Calculations on F on O's site next to Y on Zr's site in monoclinic ZrO2 (space group P21/c) (charge +1, spin 1/2, on the O site with 3 Zr at a mean 2.09 Å, about C1 symmetry, nucleus: Zr with 7 O at 2.06 to 2.27 Å, 4.3 Å from the atom with the most spin) with DD-PBE0 on HSE06 geometries (remark: the isotropic part is numerically unsure by about 3 MHz; the isotropic part lacks core polarization) yield an isotropic component of the ⁹¹Zr hyperfine tensor of -1.71 MHz.

Calculations on an ordered monolayer of the sulfonic acid C10H5F17O3S (R-SO3H → RSO3* + H*, R = 1H,1H,2H,2H-perfluorodecyl, H* on a surface anion) on clean rutile SnO2(110) with optB88-vdW on rev-vdW-DF2 geometries (remark: not checked against measurements; sensitive to the slab's thickness; a small difference, which magnifies errors) yield an energy change per molecule added on taking the packing density from 1.86 to 2.33 per nm² (negative if energy is released) of -4.5 eV and an energy change per molecule added on taking the packing density from 2.33 to 3.11 per nm² (negative if energy is released) of -2.1 eV.

With PBE0-D3(BJ)/SMD//B3LYP-D4, we obtain for the aqueous cleavage of the Si-O bond of Si(OH)2F-OSi(OH)3 (a cluster model of SiO2) by acid hydrolysis with H3O⁺ (4 further explicit waters, etchant at 1 mol/L, associative path) (remark: this method missed its lab check; probably too high, as the hydronium must stay beside the bond) a Gibbs free energy of the reactant complex relative to the separated reactants at 25 °C of 6.4 kJ/mol, a G_rel of the 1st TS (forming Si–O bond, 25 °C, zero at separated reactants) of 45.8 kJ/mol, a free energy of intermediate 2 (an adduct) with respect to the isolated reactants at 25 °C of 53.0 kJ/mol, a Gibbs free energy of TS3 (H transfer) relative to the separated reactants at 25 °C of 62.9 kJ/mol, a G(INT3, adduct) − G(separated reactants) at 25 °C of 62.9 kJ/mol and a Gibbs free energy change at 25 °C on going from the separated reactants to transition state 4 (breaking of the Si-O bond) of 63.7 kJ/mol.

With PBE0-D3(BJ) on r2SCAN+rVV10 geometries, we obtain for one CO2 molecule in BSG oxide with a 4:15 B-to-Si atomic ratio (simulation cell Si30B8O72) (at one cell's lowest site, centred 2.96 Å from the nearest atom of the undisturbed glass, closest contact O to B 2.79 Å) (remark: not checked against measurements; the glass is a bond-switching model) an incorporation energy relative to the isolated gas species (negative if bound) of -0.46 eV.

Calculations on Fe in an interstitial position in 4H-SiC (space group P6_3mc) (4H polytype, charge +2, atom: Fe with 6 Si at 2.11 to 2.62 Å and 6 C at 2.13 to 2.18 Å, part of the defect) with r2SCAN ΔSCF (remark: such values missed their lab check, which had only other elements) yield a Fe 2p XPS chemical shift vs. interstitial Fe (q = -2) of 4.92 eV, an initial-state component of the Fe 2p XPS chemical shift, referenced to the iron interstitial in the -2 charge state of 4.33 eV and a final-state contribution to the Fe 2p core-level shift relative to interstitial Fe in charge state -2 of 0.59 eV.

Calculations on the O-O pair (O_S–O_S) in molybdenite (MoS2) (space group P6_3/mmc) (2H polytype, at the measured lattice, charge 0, D3h symmetry, local vibrational mode: the 3rd highest of 4, shared by the defect's O and O, 2-fold degenerate) with r2SCAN (remark: may lie within the host's longitudinal optical band) yield a mode kinetic energy fraction on one of the two defect O atoms of 0.42, a fractional contribution to the mode's kinetic energy from the defect's other oxygen atom of 0.41, a fraction of the mode's kinetic energy on a Mo atom 2.06 Å from the defect's O atom (largest fraction among 3 such atoms) of 0.05, a mode KE fraction on one Mo at 2.06 Å from defect O (2nd highest of 3 values) of 0.05 and a fraction of the mode's kinetic energy on a Mo atom 2.06 Å from the defect's O atom (3rd largest fraction among 3 such atoms) of 0.05.

With rev-vdW-DF2, we obtain for the band of the symmetric C-H stretch of CH3 bonded to C (mixed with the antisymmetric C-H stretch of CH2 bonded to C and N; 3 modes per cell) at the reacting site after the step O-H* + Hf(NEtMe)4 → O-Hf(NEtMe)3* + HNEtMe on Q³ α-cristobalite SiO2(101) surface (4.9 SiOH nm⁻²) (1.6 nm² cell) (remark: not checked against measurements; the product may have lower forms) an infrared intensity I⊥ (per cell, field perpendicular to the surface plane) of 3.2 km/mol.

Calculations on an O atom (bonded to N) of intact adsorbed Co(CO)3(NO) on clean Ir(111) (coverage 0.98 per nm²) with r2SCAN+rVV10 (remark: at best metastable, as a reacted form is lower) yield an O-N bond distance of 1.14 angstrom and a height relative to the topmost heavy atom of the surface before adsorption of 5.0 angstrom.

Calculations on an O atom (bonded to 2 In and 2 Ga; to 1 In and 2 Ga without the defect; 3.30 Å from the defect) at an O vacancy (charge 0; the missing O was bonded to 1 In and 2 Ga; nearest metals Ga at 1.8 Å, In at 1.8 Å, Ga at 2.6 Å, Ga at 3.3 Å and Ga at 3.3 Å) in a-InGaZnO (In:Ga:Zn = 1:4:1) with HSE06 on r2SCAN geometries (remark: such values missed their lab check; a learned potential made the glass) yield a ¹⁷O quadrupole coupling constant (C_Q) of 3.06 MHz.

With PBEsol on r2SCAN geometries, we obtain for In diffusion via vacancies in MoC (space group P-6m2) (on C's site, paired with a vacancy of C, rich limits set by the pure elements or spontaneous vacancies, ignoring other compounds) (remark: the same calculation in r2SCAN missed its lab check; an upper bound; diffusion in real samples may be far faster) an activation energy for diffusion including vacancy formation in the molybdenum-rich limit of 3.76 eV and an activation energy for diffusion including vacancy formation in the carbon-rich limit of 4.21 eV.

Calculations on one Ir atom on free-standing monolayer 1H-WS2 with one W vacancy with HSE06+rVV10 on r2SCAN+rVV10 geometries (remark: not checked against measurements; leaving the opening costs more) yield a penetration barrier through the sheet from the landing site of 0.19 eV.

Calculations on an Ir-for-Os substitution in OsAl (space group Pm-3m) (rich limits set by the pure elements or spontaneous vacancies, ignoring other compounds) with RPBE on r2SCAN geometries (remark: not checked against measurements) yield a solution energy of Ir under Os-rich conditions, relative to bulk Ir of -1.23 eV and a solution energy of Ir under Al-rich conditions, relative to bulk Ir of -1.95 eV.

Calculations on Hf on La's site next to interstitial H in hexagonal La2O3 (space group P-3m1) (charge +2, C1 symmetry, local vibrational mode: the highest of 3 found about its light atoms, mainly a stretch of O-H) with r2SCAN yield a fraction of the mode's kinetic energy localized on the defect's H atom of 0.94, a fraction of the mode's kinetic energy on one O atom 0.99 Å from the defect H atom of 0.06 and an angle of the mode eigenvector to the crystallographic c axis at the defect's hydrogen atom of 52 °.

Calculations on an O atom (neighbours Zn at 2.00 Å (which has 4 O), Zn at 2.01 Å (4 O), Zn at 2.05 Å (4 O), Zn at 2.06 Å (4 O); 2.86 Å from the defect) at an O vacancy (charge +2; the missing O was bonded to 1 Ga and 3 Zn; nearest metals Zn at 2.2 Å, Zn at 2.4 Å, Zn at 2.8 Å, Ga at 2.9 Å and Ga at 3.1 Å) in amorphous gallium-zinc oxide (1:5 Ga:Zn) with r2SCAN with a full core hole (remark: such values missed their lab check; a learned potential made the glass; includes a lasting rearrangement of the glass) yield an O K-edge XAS onset shift vs. the same atom in the defect-free structure of 0.11 eV and a centre-of-gravity shift of the O K-edge absorption spectrum with respect to the same atom in the defect-free cell of -0.15 eV.

With one-shot HSE06 on r2SCAN+rVV10 orbitals and geometries, we obtain for a substrate-free cubic CeO2 film (Fm-3m fluorite phase, (111) orientation, 5 cation layers) (with 5 HF taken up on each face per 51 Å² cell) (remark: this method missed its lab check; some molecules are loosely bound and turn easily; sensitive to the arrangement of H; the k-mesh can miss a band edge) an ionisation energy I from bulk Ev (mean of top and bottom faces) of 8.59 eV.

Calculations on a surface O atom (bonded to H, and to Al of the adsorbate; accepting an H bond from O; 1.0 Å above the adsorbate-free surface's top heavy atom) beside reacted AlMe2(OiPr) (turned into C5H14AlO2 (with OH from the slab, on Si)) on (100) surface of Si0.5Ge0.5 with each dimer capped by OH at silicon and H at germanium, the groups alternating sides along the row (coverage 0.82 per nm²) with PBEsol ΔSCF on r2SCAN+rVV10 geometries (remark: its lab check passed, but had no case like this; one random arrangement of the alloy; other products may be lower) yield a binding energy Eb of the oxygen 1s level with respect to the vacuum level of the surface without adsorbates (calibrated to one measured line) of 535.65 eV.

With r2SCAN with HSE06 band edges, we obtain for an Ag-for-Al substitution in ordered Sc0.125Al0.875N (space group Cm) (an ordered alloy, on the 2a site with 4 N neighbours at a mean 1.91 Å, in the growth that favours it most, with chemical potentials relative to the elements of 0 eV for Ag and -2.23 eV for Al) (remark: the host itself is unstable; the chemical potentials are unsure; not checked against measurements) an E_f(q = +2, EF = E_VBM) of 4.08 eV, an E_f(q = +1, EF = E_VBM) of 4.44 eV, an E_f(q = 0, EF = E_VBM) of 5.50 eV, an E_f(q = -2, EF = E_VBM) of 9.81 eV and a ΔHf (EF = E_VBM + Eg/2) of 4.46 eV.

Calculations on the C-Fe pair (C_Si–Fe_i) in c-Si (net spin 3 μB at charge +1 and 2 μB at charge 0, in a metastable form at charge 0) with HSE06 + one-dimensional multiphonon theory (remark: the pair isn't bound at some charges; from an extrapolated curve; near or past the s-wave limit, so it only shows fast capture; depends on where the coupling is taken; such values missed their lab check badly, and real capture can be far faster) yield a direct nonradiative multiphonon electron capture cross section at T = 300 K, initial charge state +1 of 9e-13 cm², a direct nonradiative multiphonon electron capture cross section at T = 150 K, initial charge state +1 of 1.4e-12 cm², a direct nonradiative multiphonon electron capture cross section at T = 450 K, initial charge state +1 of 6.5e-13 cm², an electron trapping coefficient at 300 K via direct multiphonon emission, trap charge state +1 prior to capture of 1.9e-05 cm³/s and a thermal activation energy of σn near 300 K, electron capture at q = +1 of -0.02 eV.

With BEEF-vdW + harmonic transition-state theory on rescaled rev-vdW-DF2 geometries and vibrations, we obtain for outward diffusion of S at the stepped Ru(10-15) surface (1.0 S atoms/nm², from its most stable site up to 2.15 Å deep to that on the surface) (remark: not checked against measurements; a host atom moved far off its site; metastable, as a structure with a displaced host atom lies lower; the saddle leads to a state with a displaced host atom) a decadic logarithm of the 200 °C rate coefficient in s⁻¹ of 6.2, a decadic logarithm of the 300 °C rate coefficient in s⁻¹ of 7.4 and a decadic logarithm of the 400 °C rate coefficient in s⁻¹ of 8.2.

With HSE06-D3(BJ)//r2SCAN+rVV10 with a ωB97M-V cluster correction, we obtain for the reaction Ge-H* + Ti(OiPr)4 → Ge-Ti(OiPr)3* + iPrOH (ligand exchange on a hydrogen-ended surface) on Ge(100)-(2×1)-H with singly H-terminated dimer atoms (1.28 nm² cell) (remark: not checked against measurements) an adsorption energy before reaction, E(adsorbed) − E(separated) of -0.96 eV, a reaction energy ΔE, separated reactants → separated products of -0.03 eV, a reaction energy excluding product desorption (separated reactants to adsorbed products) of -0.53 eV and a desorption energy of the volatile product of 0.51 eV.

Calculations on acetylacetone (enol) adsorbed on GaN(0001), with H on three in four of the top Ga atoms (coverage 0.95 per nm², intact) with rev-vdW-DF2//r2SCAN+rVV10 (remark: not checked against measurements; the slab has an unscreened polarization field; at best metastable, as a reacted form is lower in r2SCAN+rVV10; a bond of the surface opens) yield an Ead (negative values indicate attraction to the surface) of -1.42 eV.

With PBEsol ΔSCF on r2SCAN+rVV10 geometries, we obtain for a C atom (in C6H16HfN2; bonded to 3 H and N; one of 2 alike) of the adsorbed product of the step O-H* + O-Hf(NEtMe)3* → (O)2Hf(NEtMe)2* + HNEtMe (earlier: Hf(NEtMe)4 binds at O-H and loses NEtMe as HNEtMe) on hydroxylated (001) surface of monoclinic HfO2 with 7.6 bridging OH groups per nm² (coverage 0.95 per nm²) (remark: not checked against measurements; the product may have lower forms) a C 1s CLS referenced to C bonded to 3 H and N in free Hf(NMeEt)4, average of 4 like atoms of -0.40 eV.

With r2SCAN, we obtain for a Hf-for-W substitution in WC (space group P-6m2) a partial charge on hafnium from Bader analysis of 1.87 e, a Hf site moment, m(Hf) of 0 Bohr magnetons, a defect relaxation volume of 4.1 Å^3, a minimum Hf-C distance of 2.27 angstrom and a minimum Hf-W distance of 2.84 angstrom.

With harmonic transition-state theory on rev-vdW-DF2, we obtain for CH3CH(CH3)NCHCH3* dissociation to CH3CH(CH3)NCCH3* and H* on NiSi(010) with mixed Ni/Si termination (indexed with b < a < c) (remark: this method missed its lab check on barriers) a log10 kf(200 °C) in s⁻¹ of 6.9, a log10 kf(300 °C) in s⁻¹ of 8.1, a log10 kf(400 °C) in s⁻¹ of 8.9, a log₁₀(k_−1/s⁻¹), reverse step, per site with θ = 1 for each reacting adsorbate, T = 300 °C of 6.5 and a log₁₀ of the surface reaction probability per collision from the gas phase at 300 °C of 0.0.

Calculations on a B atom (bonded to 4 H and B; 1.8 Å above the adsorbate-free surface's top heavy atom) of intact adsorbed B2H6 on bare β-Si3N4 (0001) surface (coverage 0.67 per nm²) with r2SCAN+rVV10 (remark: the surface is metastable, as it has a lower form; at best metastable, as a reacted form is lower) yield a smallest bond length d(B–H) of 1.18 angstrom, a distance from B to its farthest bonded H neighbor of 1.32 angstrom and a r(B-B) of 1.72 angstrom.

With ωB97X-D3(BJ), we obtain for gaseous Ga(C2H5)2Br a net dipole moment of 2.95 D.

With r2SCAN, we obtain for a Zn atom (bonded to 3 O; to 5 O without the defect; 1.95 Å from the defect) at an O vacancy holding one H (charge -1; as H on metal; the missing O was bonded to 1 In, 1 Ga and 2 Zn; nearest metals Ga at 1.7 Å, Zn at 1.9 Å, Zn at 1.9 Å, In at 2.6 Å and Ga at 3.2 Å) in a-InGaZnO (In:Ga:Zn = 4:2:3) (remark: not checked against measurements; a learned potential made the glass; metals trap two of the electrons, and in HSE06 such forms are almost never as stable as charge +1; without the cell's charged background, about 0.2 eV higher per unit of positive charge; with the core hole its sign may differ) a Zn 1s XPS binding energy shift (initial-state approximation) referenced to the mean of all Zn sites in the defect-free film of 0.79 eV and a Zn 1s binding energy shift without final-state effects, relative to the same atom in the absence of the defect of 0.51 eV.

Calculations on ZnO (space group P6_3mc) (wurtzite structure, in compression along [2-1-10], other stresses relaxed) with r2SCAN (remark: past the first instability in r2SCAN) yield a min. Zn-O distance at max. stress (neighbors defined at zero strain) of 1.92 angstrom and a maximum Zn–O bond length at peak stress (bonds as defined in the unstrained crystal) of 1.96 angstrom.

With PBE0-D3(BJ)//ωB97X-D3(BJ), we obtain for the protonolysis reaction MoO2F2(g) + H2O2(g) → MoO2(OOH)F(g) + HF(g) (remark: the same calculation in ωB97M-V missed its lab check on activation energies) a H(TS) − H(separated reactants) at 298 K on the singlet (S = 0) surface of 24.3 kJ/mol.

Calculations on Ga on Pb's site in rock-salt PbSe (space group Fm-3m) with r2SCAN+rVV10 with HSE06 band edges (remark: this method missed its lab check) yield a maximum stable charge state of 1 e and a lowest stable charge state of -1 e.

Calculations on an O vacancy with Mg in place of Hf beside it near the interface of amorphous HfO2 on amorphous SiO2 (0.3 Å into the amorphous HfO2 from interface 1) with HSE06 (remark: one site in one model; this method missed its lab check) yield an isotropic Si-29 hyperfine coupling constant of the atom with the largest spin density, charge state -1 of -989.6 MHz.

Calculations on a Cl atom (in Cl4Ta; bonded to Ta) of reacted TaCl5 (split into Cl4Ta (on In and O) and Cl (on Ga)) on a-InGaZnO4 with OH coverage of 6.9 nm⁻² (coverage 0.86 per nm²) with PBEsol ΔSCF on r2SCAN+rVV10 geometries (remark: not checked against measurements; one small patch, and a learned potential made the glass; the surface is metastable, as it has a lower form; other products may be lower) yield a Cl 2p3/2 CLS relative to gas-phase TaCl5 (Cl bonded to Ta, averaged over 5 atoms) of -3.00 eV.